DFT results

With HSE06 ΔSCF on r2SCAN geometries, we obtain for a Ga atom (neighbours O at 1.82, 1.82, 1.84 and 1.93 Å; nearest metal Ga at 3.27 Å; 2.44 Å from the defect) at interstitial H (charge +1; as a hydroxyl; nearest metals Ga at 2.4 Å, Ga at 2.7 Å, Ga at 2.7 Å, Ga at 3.4 Å and In at 3.5 Å) in amorphous In-Ga-Zn oxide (In:Ga:Zn = 2:3:1) (remark: not checked against measurements; a learned potential made the glass; without the cell's charged background, about 0.2 eV higher per unit of positive charge) a core-electron binding energy shift ΔCEBE of Ga 2p from the Ga mean in the defect-free film of 0.22 eV.
Calculations on diffusion of the pair of substitutional Zn and a vacancy on Al sites along the Σ5 (310)[001] symmetric tilt grain boundary in CsCl-type IrAl with RPBE (remark: not checked against measurements) yield a diffusion barrier along [001] of 0.93 eV, a diffusion barrier along [13̄0] of 3.72 eV, a minimum migration barrier over directions, relative to the bulk value of -1.35 eV and a migration barrier in the easiest direction minus the bulk's, plus the segregation energy of -1.03 eV.